Relaxed structures from a DFT study of these cases:
- an N dangling bond (backed by three Ga) with added F near the interface of SiO2 on the polar faces of Al0.25Ga0.75N
- an N dangling bond (backed by three Ga) near the interface of SiO2 on the polar faces of Al0.25Ga0.75N

They can include metastable forms and reference structures, such as a clean host or a free molecule. Learned potentials proposed many of the starting structures, and made any amorphous part.

A periodic cell (Al20FGa59H5N75O73Si33, charge +2), relaxed in r2SCAN:
266
Lattice="11.4786 0 0 -0.4415 11.4701 0 0.8757 -0.6175 24.9292" pbc="T T T"
N 2.307 8.822 0.45
N 8.501 7.161 0.485
N 4.648 11.033 0.584
N 9.401 4.142 0.679
N 6.232 4.884 0.708
N 3.313 5.697 0.718
N 0.174 6.424 0.703
N 5.435 7.921 0.68
N 1.885 0.386 0.849
N 7.228 1.887 0.845
N 7.799 10.314 0.844
N 10.391 1.118 0.925
N 1.027 3.391 0.878
N 10.752 9.538 0.852
N 4.044 2.682 1.028
Ga 8.03 5.392 1.236
Ga 10.299 7.689 1.227
Ga 4.105 9.274 1.216
Ga 6.807 0.066 1.346
Ga 3.737 0.773 1.281
Ga 11.14 4.69 1.345
Ga 1.932 7.024 1.26
Ga 7.232 8.504 1.299
Al 1.049 10.039 1.273
Ga 9.023 2.374 1.391
Ga 5.913 3.16 1.43
Al 5.026 6.168 1.374
Al 9.497 10.841 1.435
Al 0.61 1.641 1.452
Ga 2.713 4.04 1.525
N 8.031 5.439 3.234
N 10.279 7.71 3.215
N 4.112 9.22 3.223
N 1.106 9.978 3.199
N 6.781 0.08 3.299
N 3.733 0.855 3.262
N 0.633 1.639 3.323
N 8.976 2.397 3.343
N 11.166 4.686 3.296
N 5.009 6.214 3.278
N 1.978 7.009 3.258
N 7.167 8.478 3.256
N 9.451 10.788 3.313
N 5.895 3.194 3.36
N 2.793 4.013 3.432
Ga 1.955 0.321 3.872
Ga 10.329 1.115 3.927
Ga 7.206 1.869 3.948
Ga 4.119 2.65 3.944
Ga 9.388 4.202 3.919
Al 6.315 4.964 3.905
Al 3.269 5.765 3.936
Ga 0.17 6.477 3.876
Ga 8.519 7.213 3.886
Al 5.432 7.985 3.865
Al 2.387 8.758 3.881
Ga 10.789 9.492 3.859
Ga 7.669 10.265 3.913
Ga 4.58 11.015 3.91
Ga 1.013 3.426 3.97
N 1.942 0.341 5.823
N 6.324 4.965 5.809
N 3.238 5.766 5.835
N 5.419 8.026 5.783
N 2.406 8.741 5.816
N 10.778 9.512 5.816
N 10.321 1.111 5.868
N 7.19 1.84 5.892
N 4.117 2.648 5.885
N 0.991 3.442 5.9
N 9.442 4.212 5.876
N 0.189 6.454 5.86
N 8.526 7.243 5.851
N 7.627 10.307 5.877
N 4.599 11.009 5.882
Al 1.929 6.99 6.432
Ga 9.433 10.777 6.449
Al 6.766 0.087 6.478
Ga 3.703 0.84 6.48
Ga 0.619 1.618 6.478
Ga 8.978 2.395 6.452
Ga 5.899 3.183 6.487
Ga 2.786 3.962 6.453
Al 11.182 4.701 6.458
Ga 8.077 5.459 6.509
Ga 5.018 6.249 6.506
Ga 10.306 7.743 6.457
Ga 7.178 8.505 6.495
Al 4.144 9.256 6.453
Ga 1.06 10.033 6.457
N 1.929 6.968 8.341
N 6.765 0.107 8.382
N 3.675 0.889 8.438
N 0.651 1.578 8.425
N 8.978 2.385 8.378
N 5.867 3.227 8.446
N 2.812 3.923 8.397
N 11.184 4.678 8.351
N 10.279 7.781 8.419
N 4.182 9.235 8.373
N 1.068 10.1 8.43
N 9.442 10.77 8.393
N 8.036 5.448 8.471
N 5.065 6.248 8.506
N 7.136 8.484 8.47
Al 4.12 2.675 8.945
Ga 0.125 6.47 8.945
Ga 2.385 8.769 8.932
Ga 10.314 1.103 8.983
Ga 7.209 1.908 9.028
Ga 1.037 3.39 9.032
Ga 9.417 4.167 9.017
Ga 3.278 5.689 9.035
Ga 7.664 10.286 9.013
Ga 4.563 11.045 9.034
Al 1.963 0.372 9.061
Al 6.319 4.95 9.136
Ga 8.518 7.243 9.102
Ga 10.788 9.546 9.09
Al 5.422 8.011 9.161
N 4.077 2.742 10.788
N 10.296 1.124 10.887
N 9.439 4.106 10.934
N 0.144 6.512 10.88
N 2.361 8.699 10.868
N 7.697 10.296 10.932
N 1.995 0.404 11.011
N 7.253 1.92 10.98
N 0.983 3.319 10.985
N 3.199 5.729 11.028
N 4.532 11.031 11.023
N 6.316 4.933 11.101
N 8.53 7.254 11.053
N 10.832 9.597 11.109
Al 1.877 6.97 11.204
N 5.342 8.084 11.158
Ga 6.786 0.118 11.534
Ga 3.807 1.012 11.536
Ga 11.199 4.684 11.522
Al 0.549 1.543 11.575
Al 9.013 2.371 11.577
Ga 5.818 3.087 11.594
Ga 2.748 3.905 11.644
Ga 1.195 10.072 11.622
Ga 9.424 10.844 11.586
Ga 8.143 5.416 11.663
Ga 10.321 7.755 11.731
Ga 7.205 8.553 11.707
Al 3.942 9.348 11.675
Ga 4.972 6.223 11.818
O 5.061 1.966 13.027
O 2.654 9.787 13.111
O 11.708 0.944 13.184
H 2.73 3.789 13.177
O 6.947 -0.055 13.301
O 9.318 2.145 13.264
O 11.402 5.148 13.258
H 10.459 7.877 13.27
O 8.719 5.232 13.363
O 7.526 8.927 13.47
O 4.99 6.003 13.633
O 9.083 11.046 13.749
Si 10.299 1.09 13.981
Si 7.493 10.421 14.071
Si 10.105 5.234 14.199
O 3.283 7.701 14.542
Si 5.201 2.277 14.644
O 6.393 3.405 14.743
Si 3.005 9.282 14.678
O 4.401 10.042 14.892
Si 4.133 6.366 14.957
O 3.728 2.75 15.118
O 10.096 6.572 15.144
O 10.176 4.014 15.236
O 2.981 5.249 15.252
O 10.635 1.469 15.509
O 5.585 1.021 15.567
O 6.903 10.49 15.585
O 1.163 3.245 15.702
Si 2.694 3.764 15.842
O 7.76 5.598 15.84
O 1.907 9.525 15.83
Si 5.348 10.921 15.87
Si 11.081 2.959 16.038
Si 7.124 4.083 16.041
O 5.027 6.617 16.323
Si 8.939 6.683 16.272
O 8.643 8.28 16.494
O 10.943 9.634 16.637
O 8.139 3.027 16.723
O 5.915 4.299 17.101
Si 0.984 9.376 17.175
Si 9.491 9.395 17.341
O 4.818 10.572 17.348
O 3 3.781 17.406
O 10.62 3.077 17.592
Si 5.585 5.789 17.647
O 8.652 10.76 17.605
O 9.466 6.179 17.717
O 1.096 7.917 17.917
Si 9.056 2.977 18.075
O 1.447 10.521 18.246
O 6.926 6.304 18.451
O 4.401 5.646 18.726
Si 3.152 4.609 18.768
O 9.877 8.902 18.84
Si 5.366 -0.449 18.903
Si 8.482 0.04 18.933
O 8.87 1.596 18.865
Si 8.427 5.791 18.908
O 1.845 5.534 18.998
O 6.906 -0.085 19.097
O 8.558 4.179 19.056
O 4.507 0.909 19.154
Si 1.395 7.06 19.289
Si 1.677 -0.37 19.761
O 3.425 3.437 19.839
O 4.457 9.752 19.822
O 2.082 1.187 19.938
O 2.609 7.821 20.042
Si 3.564 1.852 20.095
Si 9.946 9.836 20.177
O 8.648 10.779 20.249
O 11.184 10.866 20.179
O 8.906 6.503 20.271
O 11.581 6.89 20.269
Si 3.264 9.124 20.73
O 2.145 10.29 20.829
Si 10.189 7.125 21.047
O 10.036 8.717 21.321
O 4.242 1.831 21.569
O 5.993 -0.193 22.009
O 3.653 8.714 22.267
Si 5.255 1.125 22.576
O 10.115 6.452 22.555
O 5.444 4.3 23.084
O 6.154 8.623 23.136
O 1.611 7.241 23.211
O 6.471 1.967 23.267
O 11.514 4.242 23.278
O 2.795 4.631 23.346
O 10.225 1.888 23.39
O 8.819 4.094 23.357
O 7.417 6.246 23.394
O 1.617 0.862 23.492
Ga 6.033 10.354 23.513
O 8.217 -0.568 23.582
O 4.679 6.603 23.555
Si 2.702 8.347 23.55
O 8.741 8.325 23.573
O 10.362 10.342 23.619
O 4.238 0.311 23.65
Ga 7.058 3.758 23.667
Ga 1.234 5.52 23.67
Si 8.975 6.74 23.669
O 1.909 9.781 23.704
Si 10.236 3.438 23.785
Si 4.24 5.044 23.828
Si 6.162 7.225 23.829
Ga 11.336 0.579 23.861
Si 2.733 -0.147 24.009
Si 8.889 9.852 23.998
F 4.49 2.512 24.606
H 8.098 1.221 24.748
H 1.983 2.783 24.784
H 11.578 9.02 24.76

A periodic cell (Al20FGa59H5N75O73Si33), relaxed in r2SCAN:
266
Lattice="11.4786 0 0 -0.4415 11.4701 0 0.8757 -0.6175 24.9292" pbc="T T T"
N 8.491 7.163 0.487
N 2.294 8.831 0.456
N 4.64 11.031 0.569
N 9.388 4.146 0.674
N 6.216 4.884 0.709
N 3.299 5.71 0.715
N 0.163 6.43 0.702
N 5.427 7.925 0.68
N 7.215 1.89 0.84
N 10.742 9.544 0.848
N 7.792 10.318 0.838
N 1.861 0.387 0.852
N 10.378 1.126 0.92
N 1.014 3.396 0.872
N 4.031 2.693 1.03
Ga 3.727 0.781 1.25
Ga 8.01 5.393 1.232
Ga 10.287 7.694 1.228
Ga 4.097 9.282 1.213
Ga 6.793 0.069 1.334
Ga 11.126 4.695 1.343
Ga 1.923 7.031 1.261
Ga 7.222 8.509 1.299
Al 1.036 10.045 1.28
Ga 9.007 2.379 1.389
Ga 5.899 3.162 1.431
Al 5.014 6.17 1.37
Al 9.486 10.848 1.434
Al 0.595 1.647 1.453
Ga 2.7 4.051 1.52
N 3.723 0.861 3.245
N 8.018 5.444 3.227
N 10.268 7.716 3.211
N 4.101 9.225 3.219
N 1.094 9.982 3.199
N 6.771 0.085 3.288
N 0.621 1.645 3.319
N 8.963 2.402 3.336
N 11.153 4.69 3.289
N 4.997 6.219 3.274
N 1.967 7.014 3.256
N 7.156 8.483 3.251
N 9.441 10.794 3.307
N 5.884 3.199 3.359
N 2.78 4.02 3.426
Ga 1.946 0.329 3.866
Ga 10.316 1.122 3.925
Ga 7.194 1.873 3.945
Ga 4.107 2.654 3.938
Ga 9.374 4.208 3.918
Al 6.304 4.969 3.903
Al 3.257 5.769 3.934
Ga 0.157 6.481 3.876
Ga 8.506 7.217 3.885
Al 5.422 7.989 3.862
Al 2.376 8.763 3.88
Ga 10.775 9.498 3.861
Ga 7.657 10.273 3.91
Ga 4.568 11.025 3.902
Ga 1.001 3.433 3.969
N 1.935 0.343 5.814
N 6.316 4.969 5.803
N 3.229 5.768 5.829
N 8.516 7.245 5.842
N 5.411 8.029 5.776
N 2.399 8.742 5.809
N 10.769 9.514 5.81
N 10.312 1.115 5.861
N 7.181 1.843 5.886
N 4.108 2.65 5.877
N 0.981 3.445 5.893
N 9.432 4.216 5.867
N 0.181 6.453 5.852
N 7.617 10.312 5.869
N 4.592 11.012 5.873
Al 1.92 6.99 6.43
Al 4.137 9.258 6.448
Ga 9.425 10.782 6.445
Al 6.759 0.091 6.475
Ga 3.695 0.842 6.476
Ga 0.609 1.62 6.474
Ga 8.971 2.399 6.45
Ga 5.891 3.187 6.486
Ga 2.774 3.963 6.454
Al 11.172 4.701 6.458
Ga 8.07 5.463 6.511
Ga 5.011 6.25 6.506
Ga 10.296 7.744 6.457
Ga 7.172 8.509 6.494
Ga 1.052 10.035 6.452
N 11.177 4.673 8.342
N 1.924 6.966 8.33
N 6.757 0.111 8.374
N 3.669 0.889 8.432
N 0.646 1.578 8.417
N 8.971 2.387 8.371
N 5.861 3.23 8.441
N 2.808 3.921 8.391
N 10.272 7.774 8.406
N 4.175 9.235 8.365
N 1.064 10.098 8.42
N 9.434 10.771 8.383
N 8.03 5.446 8.467
N 5.059 6.249 8.501
N 7.13 8.484 8.461
Al 4.113 2.679 8.944
Ga 0.113 6.468 8.946
Ga 2.378 8.765 8.922
Al 1.954 0.372 9.048
Ga 10.304 1.105 8.973
Ga 7.204 1.911 9.025
Ga 1.028 3.394 9.036
Ga 9.41 4.167 9.02
Ga 3.271 5.688 9.034
Ga 7.654 10.286 9.002
Ga 4.559 11.046 9.028
Al 6.317 4.953 9.137
Ga 8.51 7.243 9.105
Ga 10.774 9.541 9.074
Al 5.419 8.012 9.154
N 4.084 2.73 10.782
N 10.298 1.122 10.878
N 9.431 4.105 10.931
N 0.15 6.493 10.869
N 2.359 8.691 10.86
N 7.691 10.293 10.922
N 1.99 0.392 10.999
N 7.253 1.917 10.976
N 0.992 3.311 10.982
N 3.201 5.724 11.022
N 8.533 7.247 11.048
N 4.532 11.026 11.019
N 6.316 4.933 11.099
N 10.824 9.582 11.076
Al 1.873 6.956 11.192
N 5.341 8.081 11.15
Ga 6.793 0.116 11.529
Ga 3.803 1.004 11.509
Ga 11.197 4.674 11.519
Ga 9.431 10.835 11.539
Al 0.548 1.542 11.561
Al 9.02 2.371 11.562
Ga 5.819 3.085 11.584
Ga 1.174 10.056 11.574
Ga 2.746 3.894 11.66
Ga 8.162 5.41 11.667
Ga 10.328 7.743 11.745
Ga 7.216 8.544 11.694
Al 3.942 9.339 11.667
Ga 4.974 6.215 11.806
O 5.074 1.982 13.037
O 2.692 9.754 13.117
O 11.714 0.951 13.178
H 2.796 3.787 13.18
O 6.948 -0.059 13.301
O 9.312 2.132 13.254
O 11.405 5.138 13.258
H 10.532 7.86 13.259
O 8.71 5.261 13.379
O 7.52 8.918 13.465
O 4.991 6.015 13.632
O 9.089 11.036 13.749
Si 10.3 1.081 13.965
Si 7.502 10.413 14.055
Si 10.101 5.236 14.189
Si 5.218 2.28 14.647
O 3.295 7.695 14.608
Si 3.027 9.278 14.687
O 6.403 3.415 14.763
O 4.415 10.044 14.923
Si 4.154 6.356 14.969
O 3.749 2.729 15.157
O 10.171 3.997 15.22
O 10.121 6.548 15.176
O 3.008 5.237 15.279
O 10.64 1.458 15.498
O 5.623 1.026 15.569
O 6.928 10.484 15.58
O 1.171 3.237 15.696
Si 2.704 3.749 15.848
O 1.918 9.537 15.834
O 7.775 5.588 15.89
Si 5.38 10.927 15.875
Si 11.082 2.953 16.015
Si 7.14 4.075 16.061
O 5.064 6.597 16.331
Si 8.971 6.666 16.289
O 8.662 8.265 16.52
O 8.148 3.006 16.739
O 10.957 9.639 16.654
O 5.936 4.276 17.133
Si 1.002 9.382 17.18
O 2.986 3.764 17.421
Si 9.505 9.386 17.354
O 4.867 10.596 17.364
O 10.636 3.064 17.58
O 8.659 10.746 17.626
Si 5.605 5.772 17.659
O 9.488 6.175 17.746
O 1.113 7.925 17.93
Si 9.08 2.966 18.078
O 1.467 10.531 18.249
O 6.937 6.286 18.483
O 4.407 5.639 18.725
Si 3.16 4.599 18.773
Si 5.393 -0.455 18.927
O 8.899 1.587 18.878
Si 8.444 5.781 18.924
O 9.902 8.9 18.854
Si 8.504 0.033 18.957
O 1.857 5.532 19.006
O 6.932 -0.092 19.143
O 8.586 4.166 19.066
O 4.532 0.9 19.19
Si 1.407 7.057 19.299
Si 1.708 -0.365 19.768
O 3.446 3.436 19.849
O 4.47 9.719 19.797
O 2.111 1.19 19.958
Si 3.597 1.853 20.133
O 2.616 7.816 20.057
Si 9.979 9.833 20.19
O 11.214 10.866 20.185
O 8.916 6.498 20.288
O 11.59 6.874 20.275
O 8.683 10.776 20.269
Si 3.288 9.119 20.737
O 2.175 10.29 20.827
Si 10.202 7.117 21.061
O 10.073 8.711 21.329
O 4.271 1.858 21.602
O 5.9 -0.235 22.001
O 3.663 8.704 22.27
Si 5.282 1.115 22.603
O 10.116 6.445 22.565
O 5.442 4.338 23.079
O 6.18 8.619 23.125
O 1.603 7.255 23.215
O 6.5 1.926 23.317
O 11.498 4.255 23.28
O 2.789 4.656 23.336
O 10.227 1.9 23.372
O 8.791 4.088 23.366
O 7.413 6.262 23.393
O 1.605 0.861 23.482
Ga 6.036 10.356 23.47
O 8.219 -0.57 23.567
O 4.65 6.641 23.576
Si 2.709 8.349 23.556
O 8.767 8.33 23.567
O 10.36 10.352 23.612
O 4.224 0.367 23.706
Ga 7.018 3.701 23.663
Ga 1.226 5.529 23.676
Si 8.967 6.743 23.673
O 1.925 9.791 23.69
Si 10.216 3.447 23.782
Si 4.242 5.064 23.814
Si 6.152 7.228 23.828
Ga 11.326 0.589 23.865
Si 2.728 -0.134 24.012
Si 8.887 9.857 23.994
F 4.492 2.559 24.614
H 8.064 1.234 24.742
H 1.971 2.786 24.779
H 11.571 9.027 24.756

A periodic cell (Al20FGa59H5N75O73Si33, net moment 2 μB), relaxed in r2SCAN:
266
Lattice="11.4786 0 0 -0.4415 11.4701 0 0.8757 -0.6175 24.9292" pbc="T T T"
N 2.282 8.836 0.414
N 8.519 7.191 0.498
N 4.635 11.037 0.585
N 9.391 4.159 0.687
N 6.23 4.921 0.7
N 3.276 5.72 0.685
N 0.157 6.446 0.694
N 5.443 7.933 0.68
N 7.236 1.898 0.838
N 7.793 10.327 0.835
N 1.857 0.398 0.9
N 10.37 1.125 0.936
N 0.988 3.378 0.883
N 10.755 9.57 0.856
N 4.135 2.645 1.145
Ga 1.921 7.022 1.237
Ga 10.31 7.718 1.248
Ga 4.093 9.281 1.197
Ga 6.796 0.081 1.347
Ga 3.741 0.801 1.294
Ga 11.145 4.707 1.341
Ga 8.033 5.421 1.252
Ga 7.229 8.521 1.313
Al 1.047 10.053 1.308
Ga 9.017 2.391 1.407
Ga 5.925 3.174 1.433
Ga 2.767 3.962 1.359
Al 4.987 6.183 1.351
Al 9.486 10.853 1.448
Al 0.579 1.647 1.494
N 8.029 5.453 3.232
N 1.971 7.011 3.24
N 10.276 7.722 3.222
N 4.105 9.216 3.207
N 1.101 9.974 3.214
N 6.776 0.087 3.294
N 3.724 0.833 3.29
N 0.62 1.636 3.348
N 8.974 2.404 3.349
N 2.798 3.996 3.341
N 11.163 4.695 3.289
N 5.001 6.215 3.256
N 7.161 8.485 3.257
N 9.444 10.792 3.318
N 5.921 3.212 3.372
Ga 1.949 0.322 3.887
Ga 10.318 1.122 3.943
Ga 4.121 2.655 3.907
Ga 1.032 3.438 3.941
Ga 9.389 4.211 3.923
Al 6.313 4.976 3.906
Al 3.256 5.74 3.889
Ga 0.169 6.481 3.874
Ga 8.515 7.223 3.894
Al 5.422 7.981 3.856
Al 2.384 8.75 3.88
Ga 10.781 9.499 3.875
Ga 7.66 10.274 3.921
Ga 4.576 11.01 3.913
Ga 7.205 1.877 3.957
N 1.939 0.336 5.831
N 6.324 4.971 5.805
N 3.233 5.754 5.8
N 8.523 7.244 5.847
N 5.415 8.022 5.771
N 2.407 8.734 5.809
N 10.775 9.511 5.821
N 10.315 1.11 5.875
N 7.188 1.837 5.895
N 4.118 2.647 5.862
N 0.994 3.443 5.877
N 9.44 4.214 5.871
N 0.188 6.45 5.851
N 7.623 10.307 5.876
N 4.602 11.001 5.881
Ga 2.785 3.954 6.444
Al 1.93 6.978 6.42
Al 6.765 0.086 6.482
Ga 3.704 0.842 6.469
Ga 0.617 1.622 6.472
Ga 8.976 2.398 6.457
Ga 5.894 3.185 6.48
Al 11.184 4.695 6.452
Ga 8.077 5.461 6.515
Ga 5.009 6.243 6.495
Ga 10.305 7.739 6.461
Ga 7.174 8.503 6.496
Al 4.143 9.25 6.45
Ga 1.06 10.027 6.459
Ga 9.43 10.778 6.455
N 11.185 4.665 8.339
N 1.933 6.956 8.324
N 6.763 0.104 8.38
N 3.676 0.883 8.43
N 0.652 1.574 8.417
N 8.977 2.382 8.377
N 5.867 3.224 8.439
N 2.815 3.914 8.386
N 10.279 7.766 8.409
N 4.181 9.226 8.367
N 1.07 10.089 8.426
N 9.44 10.763 8.391
N 8.036 5.44 8.47
N 5.063 6.242 8.495
N 7.135 8.477 8.464
Al 4.12 2.672 8.942
Ga 0.121 6.459 8.944
Ga 2.385 8.754 8.92
Al 1.962 0.367 9.044
Ga 10.311 1.1 8.975
Ga 7.208 1.905 9.026
Ga 1.036 3.388 9.035
Ga 9.418 4.162 9.021
Ga 3.277 5.679 9.031
Ga 7.659 10.278 9.007
Ga 4.563 11.039 9.027
Al 6.322 4.946 9.134
Ga 8.516 7.236 9.107
Ga 10.779 9.532 9.075
Al 5.424 8.002 9.154
N 4.09 2.721 10.781
N 10.303 1.114 10.88
N 9.437 4.098 10.933
N 0.157 6.484 10.87
N 2.364 8.683 10.86
N 7.694 10.284 10.926
N 1.995 0.385 11
N 7.258 1.908 10.978
N 0.997 3.303 10.983
N 3.207 5.716 11.021
N 4.536 11.016 11.017
N 6.32 4.925 11.099
N 8.539 7.237 11.051
N 5.346 8.07 11.15
N 10.827 9.572 11.077
Al 1.879 6.947 11.191
Ga 6.795 0.107 11.531
Ga 3.81 0.994 11.509
Ga 11.203 4.667 11.522
Ga 9.434 10.827 11.539
Al 0.553 1.534 11.563
Al 9.024 2.363 11.561
Ga 5.824 3.075 11.583
Ga 1.177 10.046 11.559
Ga 2.752 3.885 11.658
Ga 8.165 5.401 11.668
Ga 10.333 7.733 11.747
Ga 7.221 8.533 11.694
Al 3.949 9.329 11.669
Ga 4.979 6.206 11.808
O 5.084 1.961 13.036
O 2.723 9.726 13.121
O 11.714 0.941 13.179
H 2.804 3.779 13.178
O 6.936 -0.081 13.303
O 9.311 2.122 13.255
O 11.397 5.128 13.263
H 10.537 7.848 13.261
O 8.702 5.245 13.384
O 7.522 8.903 13.466
O 4.996 6.014 13.636
O 9.085 11.026 13.747
Si 10.298 1.069 13.963
Si 7.499 10.398 14.053
Si 10.093 5.222 14.193
Si 5.218 2.247 14.649
O 3.291 7.671 14.646
Si 3.022 9.254 14.697
O 6.399 3.385 14.78
Si 4.16 6.332 14.979
O 4.403 10.016 14.978
O 3.741 2.69 15.139
O 10.167 3.983 15.226
O 10.107 6.533 15.184
O 3.018 5.205 15.271
O 10.635 1.442 15.499
O 5.617 0.998 15.583
O 6.931 10.465 15.581
O 1.169 3.219 15.69
Si 2.707 3.718 15.834
O 1.87 9.521 15.802
O 7.772 5.553 15.907
Si 5.387 10.903 15.902
Si 11.081 2.936 16.015
Si 7.141 4.038 16.078
O 5.071 6.555 16.346
Si 8.959 6.64 16.3
O 8.631 8.235 16.529
O 10.908 9.64 16.657
O 8.153 2.97 16.753
O 5.945 4.237 17.159
Si 0.961 9.368 17.152
O 3.006 3.724 17.402
Si 9.462 9.364 17.362
O 4.916 10.575 17.407
O 10.644 3.044 17.583
Si 5.607 5.734 17.678
O 8.599 10.712 17.655
O 9.484 6.158 17.758
O 1.064 7.905 17.892
Si 9.091 2.938 18.088
O 1.451 10.505 18.222
O 6.936 6.25 18.511
O 4.4 5.599 18.734
Si 3.142 4.572 18.75
O 8.921 1.561 18.896
O 1.833 5.508 18.93
Si 8.45 5.753 18.941
O 9.866 8.869 18.857
Si 5.391 -0.462 18.968
Si 8.486 0.019 18.992
O 8.598 4.139 19.076
O 6.915 -0.057 19.228
O 4.5 0.879 19.194
Si 1.399 7.032 19.245
Si 1.689 -0.409 19.747
O 3.385 3.411 19.837
O 4.484 9.719 19.863
O 2.082 1.144 19.957
O 2.64 7.781 19.957
Si 3.553 1.833 20.122
Si 9.962 9.807 20.188
O 11.19 10.843 20.153
O 8.94 6.458 20.31
O 11.613 6.86 20.266
O 8.665 10.746 20.295
Si 3.267 9.058 20.72
O 2.138 10.215 20.796
Si 10.23 7.102 21.058
O 10.083 8.691 21.328
O 4.211 1.868 21.593
O 5.825 -0.129 22.169
O 3.583 8.563 22.249
O 10.175 6.458 22.582
Si 5.192 1.248 22.695
O 5.514 4.454 22.869
O 2.74 5.141 23.057
O 6.11 8.612 23.15
O 8.859 4.13 23.338
O 11.551 4.245 23.316
O 1.327 7.482 23.32
O 10.215 1.91 23.391
O 6.346 2.185 23.358
O 7.484 6.249 23.402
O 1.579 0.934 23.527
O 4.85 6.413 23.513
Si 2.599 8.419 23.549
Ga 6.014 10.358 23.53
O 8.202 -0.571 23.558
Ga 1.13 5.677 23.642
O 8.749 8.34 23.552
O 2.02 9.938 23.632
O 10.352 10.363 23.598
Ga 7.1 3.875 23.695
Si 9.028 6.766 23.689
Si 10.254 3.456 23.801
Si 4.126 4.879 23.78
Si 6.208 7.21 23.834
O 4.181 0.644 23.876
Ga 11.312 0.596 23.887
F 3.871 3.22 24.036
Si 8.884 9.869 23.992
Si 2.727 -0.015 24.081
H 8.113 1.244 24.743
H 1.891 2.713 24.789
H 11.587 9.022 24.761
